Simulation summary

Compound	Space group	Functional	Remark	Result
Li2YBiTe4	P2/m	optB88-vdW	-	directional harmonic mean hole mass ⟨1/m_h*⟩⁻¹ 0.278 m₀
RbNaPtH2	R3m	PBEsol	doubtful: two programs disagree under PBEsol	directional harmonic mean hole mass ⟨1/m_h*⟩⁻¹ 5.236 m₀
Pb2Sn2TeSSe2	Pm	HISS	-	directional harmonic mean hole mass ⟨1/m_h*⟩⁻¹ 0.134 m₀
LaSbO4	I4_1/a	PBEsol	-	directional harmonic mean hole mass ⟨1/m_h*⟩⁻¹ 3.721 m₀; G_H 29.41 GPa; VRH Young's modulus 81.62 GPa; C11 197.1 GPa; C12 119.3 GPa
BaAg2SiSe4	I-42m	r2SCAN	-	directional harmonic mean hole mass ⟨1/m_h*⟩⁻¹ 0.436 m₀
Ba2Sc2Ag2SeS5	Cm	r2SCAN	-	directional harmonic mean hole mass ⟨1/m_h*⟩⁻¹ 0.555 m₀
SrCuO6I	P312	r2SCAN	doubtful	directional harmonic mean hole mass ⟨1/m_h*⟩⁻¹ 4.315 m₀
KCu3O2	P-3m1	r2SCAN	-	directional harmonic mean hole mass ⟨1/m_h*⟩⁻¹ 0.841 m₀
KNaSnPbBr6	R3	r2SCAN	-	directional harmonic mean hole mass ⟨1/m_h*⟩⁻¹ 0.508 m₀; Γ-point frequency of the computational cell's topmost phonon branch 150.8 1/cm; enthalpy of mixing ΔH_mix from the R3 end members KNaPb2Br6 and KNaSn2Br6 3.274 meV per atom
BeAg2SiTe4	I-4	LDA	-	directional harmonic mean hole mass ⟨1/m_h*⟩⁻¹ 0.201 m₀
BiAsSe3	R3m	LDA (VWN)	-	directional harmonic mean hole mass ⟨1/m_h*⟩⁻¹ 0.292 m₀
Cs2Au2TiS4	C222	PBEsol	-	directional harmonic mean hole mass ⟨1/m_h*⟩⁻¹ 0.677 m₀; G_H 19.07 GPa; VRH Young's modulus 48.07 GPa; Γ-point frequency of the computational cell's topmost phonon branch 400.9 1/cm; polycrystalline Poisson's ratio ν (Hill average) 0.261; longitudinal wave speed c_L in a polycrystal 3.159 km s⁻¹
NaLi5H4At2	C222	PBEsol	-	directional harmonic mean hole mass ⟨1/m_h*⟩⁻¹ 0.721 m₀; G_H 15.37 GPa; VRH Young's modulus 38.58 GPa; Γ-point frequency of the computational cell's topmost phonon branch 863.0 1/cm; enthalpy of mixing ΔH_mix from the I4/mmm end members Na3H2At and Li3H2At 6.129 meV per atom; polycrystalline Poisson's ratio ν (Hill average) 0.255
Cd2MgZn3O6	P1	r2SCAN+D3(BJ)	-	directional harmonic mean hole mass ⟨1/m_h*⟩⁻¹ 0.565 m₀
ZnSiSe3	R-3	HSE06+D3(BJ)	-	directional harmonic mean hole mass ⟨1/m_h*⟩⁻¹ 0.529 m₀
SiGeBi2Se6	P31m	optPBE-vdW	-	directional harmonic mean hole mass ⟨1/m_h*⟩⁻¹ 0.543 m₀; enthalpy of mixing ΔH_mix from the P-31m end members SiBiSe3 and GeBiSe3 -0.555 meV per atom